Computed values

r2SCAN ΔSCF gives the point defect Ru_Cd in sphalerite-type CdTe (charge +2, atom: Te with 1 Ru at 2.55 Å and 3 Cd at 2.98 Å, 2.6 Å from the defect) (remark: such values missed their lab check, which had only other elements) an initial-state component of the tellurium 3d XPS chemical shift, referenced to the defect-free host of 1.15 eV.